First-principles data

Compound & Case & Method & Remark & Free-to-bound emission linewidth at 0 K (hole capture in charge state -2) [eV] \\
\hline
Ge & pair made of an interstitial O atom and a vacancy, total magnetization (μB): 1 for q = -1, 0 for q = -2 & DFT (r2SCAN) & such values missed their lab check & 0.08 \\